Simulation summary

Within r²SCAN+D3(BJ), Hf1 S4 Zr1 (#164) (+2.25% biaxial strain in the (0001) plane, other dimensions held) is found to have a strain energy of 11.70 meV atom⁻¹ and a mean biaxial stress (tension positive) of 3.672 GPa.
Cl1 F1 I1 La1 (#160) (+0.75% biaxial strain in the (0001) plane) was studied in PBEsol+D3, where its strain energy equals 1.171 meV atom⁻¹ and its mean biaxial stress (tension positive) equals 0.961 GPa.
Within PET-MAD-S 1.6 (machine-learned potential), Al6 As1 P3 Sb2 (#156) (-0.5% uniaxial strain along [0001]) is found to have a strain energy of 0.260 meV atom⁻¹ and a uniaxial normal stress (compression negative) of -0.684 GPa.
Within LDA, Hf2 S6 Ti1 (#164) (+2% biaxial strain in the (0001) plane) is found to have a strain energy of 7.879 meV atom⁻¹ and a mean biaxial stress (tension positive) of 3.327 GPa.
Within vdW-DF3-opt2, orthorhombic CsPbBr3 (Pnma) (+1.6% uniaxial strain along [001], other dimensions held) is found to have a strain energy of 0.765 meV atom⁻¹ and a uniaxial normal stress (compression negative) of 0.414 GPa.
Ge1 Si3 Sn2 (#119) (+2% biaxial strain in the (001) plane) was studied in LDA, where its strain energy equals 6.997 meV atom⁻¹ and its mean biaxial stress (tension positive) equals 2.149 GPa.
WZ InP (+1% uniaxial strain along [1-100]) was studied in MACE-MPA-0 (machine-learned potential), where its strain energy equals 0.608 meV atom⁻¹ and its uniaxial normal stress (compression negative) equals 0.732 GPa.
HgSb2Se2Cl2 (C2/m) (+2.4% biaxial strain in the (001) plane, other dimensions held) was studied in PET-OMAD-S+D3(BJ) (machine-learned potential), where its strain energy equals 6.672 meV atom⁻¹ and its mean biaxial stress (tension positive) equals 1.628 GPa.
TaPt5 (C2/m) (-1.5% biaxial strain in the (001) plane) was studied in MACE-MPA-0 (machine-learned potential), where its strain energy equals 8.080 meV atom⁻¹ and its mean biaxial stress (tension positive) equals -5.506 GPa.
Ge3 Si4 Sn1 (#8) (-3% biaxial strain in the (001) plane) was studied in HSEsol, where its strain energy equals 19.61 meV atom⁻¹ and its mean biaxial stress (tension positive) equals -4.710 GPa.
cubic KTaO3 (+3.6% shear strain between [001] and [110]) was studied in SevenNet-0 (machine-learned potential), where its strain energy equals 4.691 meV atom⁻¹ and its shear stress τ equals 3.210 GPa.
Within SevenNet-0 (machine-learned potential), Cu1 In1 O3 S1 Sr2 (#129) (+1.6% biaxial strain in the (001) plane, other dimensions held) is found to have a strain energy of 5.157 meV atom⁻¹ and a mean biaxial stress (tension positive) of 3.002 GPa.
Within PET-MAD-S 1.6 (machine-learned potential), As2 In4 P1 Sb1 (#82) (+1% biaxial strain in the (001) plane) is found to have a strain energy of 1.201 meV atom⁻¹ and a mean biaxial stress (tension positive) of 0.657 GPa.
CaGaH5 (P21) (+1% biaxial strain in the (001) plane) was studied in r²SCAN, where its strain energy equals 0.513 meV atom⁻¹ and its mean biaxial stress (tension positive) equals 0.775 GPa.
Within r²SCAN, Ag3AsSe4 (P-43m) (-2.4% biaxial strain in the (111) plane, other dimensions held) is found to have a strain energy of 11.12 meV atom⁻¹ and a mean biaxial stress (tension positive) of -2.978 GPa.
γ-H2CdO2 (+2% biaxial strain in the (001) plane) was studied in r²SCAN, where its strain energy equals 1.470 meV atom⁻¹ and its mean biaxial stress (tension positive) equals 1.135 GPa.
Within r²SCAN, MgGa2GeN4 (I-42m) (-1.5% uniaxial strain along [001], other dimensions held) is found to have a strain energy of 1.971 meV atom⁻¹ and a uniaxial normal stress (compression negative) of -3.661 GPa.
BaSn2O3 (C2/c) (+1.5% shear strain between [001] and [010]) was studied in SevenNet-l3i5 (machine-learned potential), where its strain energy equals -0.579 meV atom⁻¹ and its shear stress τ equals 0.076 GPa.
Ag1 C1 N1 O1 (#63) (-0.8% biaxial strain in the (010) plane) was studied in rVV10, where its strain energy equals 0.192 meV atom⁻¹ and its mean biaxial stress (tension positive) equals -0.255 GPa.
K3 Se1 Ta1 Te3 (#160) (+2.4% uniaxial strain along [1-100]) was studied in PBEsol, where its strain energy equals -0.503 meV atom⁻¹ and its uniaxial normal stress (compression negative) equals -0.157 GPa.
Within SCAN+rVV10, BN (P-6m2) (+1% uniaxial strain along [0001]) is found to have a strain energy of -0.257 meV atom⁻¹ and a uniaxial normal stress (compression negative) of 0.311 GPa.
Within r²SCAN, YbHgSn (P63mc) (-1% biaxial strain in the (0001) plane) is found to have a strain energy of 2.055 meV atom⁻¹ and a mean biaxial stress (tension positive) of -1.344 GPa.
Within MEAM (force field), rock-salt AlN (+3.6% shear strain between [110] and [001]) is found to have a strain energy of 9.419 meV atom⁻¹ and a shear stress τ of 9.836 GPa.
rock-salt CdO (-0.8% biaxial strain in the (001) plane) was studied in r²SCAN, where its strain energy equals 1.180 meV atom⁻¹, its mean biaxial stress (tension positive) equals -1.855 GPa and its density of electronic states g(E) within roughly 0.2 eV on either side of the Fermi level equals 0.041 states/eV per atom.
Within r²SCAN+rVV10, 2H-WSe2 (P63/mmc) (+4.5% shear strain between [11-20] and [0001]) is found to have a strain energy of 1.993 meV atom⁻¹ and a shear stress τ of 0.645 GPa.
Cl6 K1 Mg1 P1 (#149) (+1.2% biaxial strain in the (10-10) plane) was studied in r²SCAN, where its strain energy equals 0.568 meV atom⁻¹ and its mean biaxial stress (tension positive) equals 0.273 GPa.
HfNbRuZn (I4/mmm) (+2.25% shear strain between [001] and [110]) was studied in MACE-MPA-0 (machine-learned potential) (remark: doubtful: it relaxed to a cell whose proportions differ from the given one's by over 8%), where its strain energy equals 1.111 meV atom⁻¹ and its shear stress τ equals 0.996 GPa.
cubic Hf3N4 (+1.5% uniaxial strain along [110]) was studied in PBEsol, where its strain energy equals 2.506 meV atom⁻¹ and its uniaxial normal stress (compression negative) equals 4.912 GPa.
Within PBEsol, Ge1 O3 Zn1 (#38) (+1.6% uniaxial strain along [010]) is found to have a strain energy of 2.229 meV atom⁻¹ and a uniaxial normal stress (compression negative) of 3.159 GPa.
Within r²SCAN+D3(BJ), Al5 As1 Ga1 P5 (#8) (-2% biaxial strain in the (001) plane) is found to have a strain energy of 10.02 meV atom⁻¹ and a mean biaxial stress (tension positive) of -3.950 GPa.
1T-HfS2 (#164) (+2.4% shear strain between [1-100] and [11-20]) was studied in PET-OMat-S+D3(BJ) (machine-learned potential), where its strain energy equals 2.115 meV atom⁻¹ and its shear stress τ equals 1.322 GPa.
Within SevenNet-0+D3(BJ) (machine-learned potential), wurtzite MgSe (P63mc) (+0.75% uniaxial strain along [11-20]) is found to have a strain energy of 0.196 meV atom⁻¹ and a uniaxial normal stress (compression negative) of 0.323 GPa.